Simulation summary

## cyclo[CH2CH2CH2CHCHCH] adsorbed on Ni(111)
RPBE//rev-vdW-DF2 results
remark: the same calculation in rev-vdW-DF2 missed its lab check
reaction energy of formation from gaseous CH4 and gaseous H2: 6.62 eV

## second intermediate in the aqueous cleavage of the Ge-Si bond of Ge(OH)3-SiH3 (a cluster model of SiGe) by water, 3 further explicit waters, in pure water, associative path; at this point: with the bond broken and a new group on the center
ωB97M-V/SMD//B3LYP-D4 results
IAO atomic charge at the Ge centre: 1.79 e
IAO charge on the leaving Si: -0.25 e

## cleavage of the Si–O bond by aqueous HF2⁻ in the SiF3-OSi(OH)F2 cluster model of SiO2, 3 extra explicit H2O, [etchant] = 1 M, associative pathway
LC-ωPBE-D3(BJ)/SMD//B3LYP-D4 results
remark: this method missed its lab check
effective activation Gibbs energy at 25 °C (maximum rise above the lowest preceding minimum, reactants included): 20.1 kJ/mol
log10 k (Eyring, per bond, k in s⁻¹, 25 °C, 1 M etchant): 9.3

## Si site occupied by La in a stack of amorphous SiO2 between two Ru(0001) contacts with an extra 1.1 O per nm², z = 2.8 Å from the electrode's outer plane, interface 1, 4 O coordination, 10.5×10¹³ cm⁻²
DFT-PBEsol results
remark: one site in one model; includes another atom's leaving its site; not checked against measurements
formation energy at the electrode's Fermi level (against double hcp La and Si): -1.93 eV

## (0001) surface of β-Si3N4 bearing 6.0 NH2 and 6.0 NH per nm², after 4.0 NH2 per nm² were replaced by Cl, reaction NH2(surface) + HCl(g) → Cl(surface) + NH3(g), 1.50 nm² supercell
r2SCAN+rVV10 results
remark: not checked against measurements
ΔEr averaged over coverage from 0 to this value: -0.42 eV
mean ΔE_rxn from 2.0 nm⁻² up to this coverage: -0.36 eV

## hydrogen-passivated Si(100)-2×1 surface with one hydrogen atom on each dimer atom, etch step (*Si)2(*SiH)SiBr + HF(g) → (*Si)2SiBrF + *SiH2 (HF breaking the Si-Si dimer bond), cell area 1.18 nm²
rev-vdW-DF2//r2SCAN+rVV10 results
remark: r2SCAN+rVV10 missed its lab check on barriers
activation barrier relative to the adsorbed reactants: 1.62 eV
transition state energy ETS referenced to the free reactants: 1.30 eV
reverse barrier: 2.37 eV

## m-HfO2, Re-on-Hf substitution (Re_Hf), total magnetization (μB): 2 for q = +1, 3 for q = 0
DD-r2SCAN results
remark: a lower electronic state was found; such values missed their lab check
vertical emission energy for radiative electron capture at charge state +1: 1.60 eV
vertical defect-to-conduction-band transition energy, initial charge 0: 4.81 eV

## O vacancy with added 2 F near the interface of amorphous Al2O3 on β-Ga2O3(-201), within non-crystalline Al2O3, 1.1 Å from interface no. 1
DFT-r2SCAN results
remark: one site in one model; a lower structure may be missing; not checked against measurements
binding energy (positive if bound) relative to 2 separate atoms of interstitial F 5.2 Å into the amorphous Al2O3 (Fermi level at the VBM of β-Ga2O3): 2.38 eV
binding energy (positive if bound) relative to 2 separate atoms of interstitial F 5.2 Å into the amorphous Al2O3 (Fermi level at mid-gap of β-Ga2O3): 4.88 eV

## gas-phase ion-pair formation e⁻ + ZnMe(NiPr2) → ZnMe⁻ + NiPr2⁺ (rearranged) + e⁻
ωB97M-V//ωB97X-D3(BJ) results
remark: not checked against measurements
thermodynamic threshold energy at 0 K: 7.39 eV

## amorphous In-Ga-Zn-O (In:Ga:Zn = 2:3:1), 12 O atoms (those within 4 Å of the defect) at an O vacancy (charge +2; the missing O was bonded to 1 In, 2 Ga and 1 Zn; nearest metals Ga at 1.9 Å, Ga at 2.2 Å, Zn at 2.3 Å, In at 2.7 Å and Ga at 3.0 Å)
DFT-r2SCAN results
remark: not checked against measurements; a learned potential made the glass; without the cell's charged background, about 0.2 eV higher per unit of positive charge
average initial-state O 1s BE shift vs. the same atoms in the defect-free cell: 0.46 eV

## gaseous TeCl(NEtMe), name: chloro(ethylmethylamido)tellurium
B2GP-PLYP-D3(BJ)//ωB97X-D3(BJ) results
remark: not checked against measurements
vertical ionization potential: 8.15 eV
vertical EA: 0.15 eV
electron affinity E(optimized neutral) − E(optimized anion): 1.50 eV
E(neutral) − E(anion) at the anion's equilibrium geometry: 2.85 eV

## the second intermediate in the aqueous cleavage of the Si-N bond of Si(NH2)2F-NHSiH3 (a cluster model of silicon nitride) by water, 4 further explicit waters, in pure water, associative path; at this point: adduct
B3LYP-D4/C-PCM results
Si–N distance to the leaving group: 1.722 angstrom
new Si–O bond length: 1.882 angstrom
angle between the newly bound group and the leaving group at the reaction center: 90 °

## a-InGaZnO4 at a low density of 4.75 g/cm³, O atom (bonded to 2 In, 1 Ga and 1 Zn; 2.70 Å from the defect) at an O vacancy holding one H (charge -1; as H on metal; the missing O was bonded to 1 In and 2 Ga; nearest metals Ga at 1.6 Å, Ga at 1.8 Å, In at 2.3 Å, Zn at 3.2 Å and Zn at 3.2 Å)
DFT-r2SCAN results
remark: such values missed their lab check; a learned potential made the glass; metals trap two of the electrons, and in HSE06 such forms are almost never as stable as charge +1
electric quadrupole coupling constant C_Q of the O-17 nucleus: 3.96 MHz
η (EFG): 0.64

## amorphous TiO2 with 4.1 OH per nm², reaction [C4H9S]* + Ru(EtCp)2 → EtCp* + [C4H9S]Ru(EtCp) (Ru(EtCp)2 = bis(ethylcyclopentadienyl)ruthenium) at a full inhibitor layer of butanethiol (bound by BuSH + OH* → C4H9S* + H2O; 2.7 per nm²), 1.46 nm² cell, gas at 10 Pa
transition-state theory on r2SCAN+rVV10 results
remark: not checked against measurements; from a constrained structure, not a true saddle; one patch of a glass that a learned potential made; the constraint may raise the top; the products lie above the transition state; with estimated vibrations
Ea(from adsorbed state, 250 °C) in the Arrhenius rate law: 1.96 eV
log10(ν / s⁻¹) of the reaction out of the adsorbed state at 250 °C: 12.7
log10 of the first-order rate constant for reaction of the adsorbed species, in s⁻¹, at 250 °C: -6.2
log10 of the reaction probability per impingement at T = 250 °C: -17.4

## hydroxylated (111) surface of bixbyite-type In2O3, bearing 3.4 bridging OH groups per square nanometre, reaction O-H* + HfCl4 → O-HfCl3* + HCl (first ligand exchange), 1.78 nm² supercell
r2SCAN+rVV10 results
remark: this method missed its lab check on barriers; other bonds change too; the saddle may be that of another motion
Ea,rev (from adsorbed products): 0.07 eV
energetic span of the reaction path, desorption included (largest rise from any state to a later one): 1.73 eV

## wurtzite AlN (space group P63mc), interstitial B, charge +1, no free-carrier scattering, averaged over directions
HSE06 (partly with r2SCAN force constants) + T-matrix and Boltzmann transport results
remark: the same calculation in r2SCAN missed its lab check on dopants that give free carriers; the defect's scattering is probably a little low
lattice contribution to the thermal conductivity at 300 K with 1 × 10¹⁷ defects per cm³: 339 W m⁻¹ K⁻¹
κL at 300 K with 1 × 10¹⁸ defects/cm³: 332 W m⁻¹ K⁻¹
lattice thermal conductivity at 300 K for a defect concentration of 1 × 10¹⁹ cm⁻³: 284 W m⁻¹ K⁻¹
lattice thermal conductivity (LTC) with 1 × 10^20 defects/cm^3 at T = 300 K: 160 W m⁻¹ K⁻¹
lattice thermal conductivity at 300 K for a defect concentration of 1 × 10²¹ cm⁻³: 60.7 W m⁻¹ K⁻¹

## gas-phase ion-pair formation e⁻ + SiMe3(OiPr) → SiMe2(OiPr)⁺ + CH3⁻ + e⁻
r2SCAN-D4//ωB97X-D3(BJ) results
remark: not checked against measurements
thermodynamic threshold energy at 0 K: 9.69 eV

## reaction Al(Me-amd)(CH3)* → Al(Me-amd)* + CH3* on Al-terminated θ-CuAl2(001) precovered with 8.2 N per nm², 1.46 nm² cell, Me-amd: N,N'-dimethylacetamidinate
rev-vdW-DF2 results
remark: this method missed its lab check on clean surfaces' barriers; the surface itself rearranges; the saddle has no imaginary mode on a rigid slab; the search may have missed a lower arrangement of the layer; may include a further rebuilding of the surface
energy barrier for the surface reaction from the adsorbed initial state: 1.43 eV
reverse activation energy relative to the separately adsorbed products: 0.45 eV

## zircon-type ZrSiO4, Zr monovacancy (V_Zr), charge +1, spin 1/2, about C1 symmetry, nucleus: Si with 4 O at 1.62 to 1.63 Å, 3.47 Å from the atom with the most spin
DFT-HSE06 results
remark: the state is in doubt; the isotropic part lacks core polarization
weakest principal silicon-29 hyperfine coupling: 0.18 MHz
²⁹Si A-tensor principal component of second-largest magnitude: 1.28 MHz
²⁹Si principal hyperfine coupling constant of largest magnitude: 1.33 MHz

## tetragonal Cu4CsS3 (space group P4/mmm), DFT-r2SCAN optimised crystal structure
r2SCAN + Boltzmann transport with a constant relaxation time results
remark: this method missed its lab check on Hall coefficients for a constant mean free path; so anisotropic that a polycrystal's value can lie far from the mean
ordinary Hall coefficient for B ∥ a and ωcτ ≪ 1 at 295 K (RH < 0 for electrons): 5.00 ×10⁻¹⁰ m³/C
low-field ordinary Hall coeff. (295 K, B ∥ c, n-type negative): 6.22 ×10⁻¹⁰ m³/C
low-field ordinary Hall constant at 295 K, averaged over field directions (positive if hole-like): 5.41 ×10⁻¹⁰ m³/C

## polar orthorhombic HfO2 with Ce substituting for 12.5% of the cations, σ = 0, Hf28Ce4O64 SQS (one configuration), homogeneous P reversal through Pbcm, O anions traversing the metal planes
HSE06 on r2SCAN+rVV10 geometries results
calculated electronic band gap (at the transition state): 3.8 eV

## bare copper(111), reaction [C2H5S]* + HfCp(NMe2)3 → NMe2* + [C2H5S]Hf(C5H5)(NMe2)2 (HfCp(NMe2)3 = (cyclopentadienyl)tris(dimethylamido)hafnium) at a full inhibitor layer of ethanethiol (bound by EtSH → C2H5S* + ½ H2; 6.1 per nm²), surface cell area 1.48 nm²
r2SCAN+rVV10 results
remark: a surface atom is drawn up, over an unknown barrier; an inhibitor lifts off the surface, over an unknown barrier; an unconfirmed saddle
interatomic distance between the reacting hafnium and sulfur atoms at the transition state: 2.53 angstrom
interatomic distance between the reacting hafnium and nitrogen atoms at the transition state: 3.25 angstrom
interatomic distance between the reacting nitrogen and copper atoms at the transition state: 1.94 angstrom
interatomic distance between the reacting sulfur and copper atoms at the transition state: 2.33 angstrom

## an isolated pair of neutral Mg and Ni atoms, lowest electronic state found, spin-unrestricted
scalar-relativistic LDA results
remark: unlike r2SCAN's
2M_S at R = 0.9 Å: 0.00
2M_S at R = 1.8 Å: 0.00
2M_S at R = 2 Å: 0.00
2M_S at R = 2.2 Å: 0.00

## peroxide state of self-trapped holes (charge +2) in amorphous In-Ga oxide with cation ratio In:Ga = 2:1, charge +2, as a peroxide ion, with O bonded to In at 2.16 Å, Ga at 2.24 Å, In at 2.33 Å, and O bonded to In at 2.14 Å, In at 2.25 Å
DFT-r2SCAN results
remark: a learned potential made the glass
O–O bond length: 1.471 angstrom
highest harmonic vibrational frequency of the defect atoms (host fixed): 901 cm-1
average Bader charge of those O atoms: -0.70 e

## gas-phase ligand-exchange reaction TiBr4 + SiH2I2 → TiBr3I + SiH2BrI
transition-state theory with Eckart tunneling on r2SCAN-D4//ωB97X-D3(BJ) results
remark: not checked against measurements
log10 of the high-pressure-limit rate constant (cm³ molecule⁻¹ s⁻¹) at 100 °C: -29.7
log10 of the high-pressure-limit rate constant (cm³ molecule⁻¹ s⁻¹) at 200 °C: -26.6
log10 of the high-pressure-limit rate constant (cm³ molecule⁻¹ s⁻¹) at 300 °C: -24.5
log10 of the high-pressure-limit rate constant (cm³ molecule⁻¹ s⁻¹) at 400 °C: -23.1

## 4H-SiC (space group P63mc), Al on Si's site next to interstitial C, 4H polytype, charge 0, spin 1/2, on the quasi-cubic site of Si, about Cs symmetry, nucleus: C with 3 Si at 1.85 to 1.86 Å and 1 Al at 1.94 Å, 2.84 Å from the atom with the most spin, mean of 2 alike
r2SCAN on HSE06 geometries results
integrated spin magnetization in the atom's Voronoi volume: 0.012 electrons

## amorphous Al2O3 with 7.2 OH per nm², reaction [C6H5N]H* + AlMe3 → [C6H5N]AlMe2* + CH4 (AlMe3 = trimethylaluminium) at a full inhibitor layer of aniline (bound by aniline + OH* → C6H6N* + H2O; 4.5 per nm²), 1.11 nm² cell, gas at 10 Pa
transition-state theory on r2SCAN+rVV10 results
remark: not checked against measurements; one patch of a glass that a learned potential made; the slab has a lower form; with estimated vibrations
log10(ν / s⁻¹) of the reaction out of the adsorbed state at 250 °C: 13.1
log10 of the first-order rate constant for reaction of the adsorbed species, in s⁻¹, at 250 °C: -6.2

## amorphous indium gallium oxide (1:5 In:Ga) with one O replaced by F, site-averaged
DFT-r2SCAN results
remark: a learned potential made the glass; not checked against measurements; some of its traps are shallow in r2SCAN, and may ionise in a larger cell
(1+/1-) charge transition level below the CBM: -0.59 eV

## gas-phase dissociative ionization e⁻ + IrCp(N2) → Ir(N2) + Cp⁺ + 2 e⁻
PBE0-D3(BJ)//ωB97X-D3(BJ) results
remark: not checked against measurements
thermodynamic threshold energy at 0 K: 11.79 eV

## amorphous In-Ga-Zn-O (In:Ga:Zn = 3:1:2), Ga atom (bonded to 4 O; 2.49 Å from the defect) at an O vacancy holding two H (charge +2; as one H on metal and a hydroxyl; the missing O was bonded to 2 In, 1 Ga and 1 Zn; nearest metals In at 2.0 Å, In at 2.2 Å, Ga at 2.2 Å, Zn at 2.9 Å and Ga at 3.4 Å)
LAK on r2SCAN geometries results
remark: such values missed their lab check; a learned potential made the glass
⁷¹Ga quadrupolar coupling constant C_Q: -12.0 MHz

## tetragonal Hg3Ca5 (space group I4/mcm), DFT-r2SCAN optimised crystal structure
HSE06 + Boltzmann transport with a constant mean free path results
remark: the same calculation in r2SCAN missed its lab check
ordinary Hall coefficient for B ∥ a and ωcτ ≪ 1 at 295 K (RH < 0 for electrons): -3.54 ×10⁻¹⁰ m³/C
low-field ordinary Hall coeff. (295 K, B ∥ c, n-type negative): -3.02 ×10⁻¹⁰ m³/C
low-field ordinary Hall constant at 295 K, averaged over field directions (positive if hole-like): -3.37 ×10⁻¹⁰ m³/C

## polar orthorhombic (Pca21) Hf0.5Zr0.5O2 with Nb on 12.5% of the cation sites and compensating vacancies on 3.12% of the cation sites, stress-free, one quasi-random Zr14Hf13Nb4O64 cell, uniform polarization reversal through the tetragonal structure
DFT-r2SCAN results
remark: not checked against measurements; the tetragonal structure is no minimum here, so the path may pass by others
ferroelectric switching energy barrier: 50.7 meV per formula unit
end-point energy difference of the switching path (final minus initial) at fixed dopant arrangement: 5.3 meV per formula unit
Psp (half the switching charge along c): 52.0 μC cm⁻²